{"compound": "HfAs2", "space_group": "P4/nmm", "method": "DFT-PBEsol", "density of states within about 0.2 eV of the Fermi level [states/eV per atom]": 0.304}
{"compound": "MnFe3", "space_group": "Pm-3m, no. 221", "method": "DFT (LDA)", "remark": "doubtful", "density of states within about 0.2 eV of the Fermi level [states/eV per atom]": 1.148, "mean Fermi velocity [10⁵ m/s]": 2.964, "spin polarisation near the Fermi level [%]": -35.58, "largest spin moment on one atom [μB]": 1.510}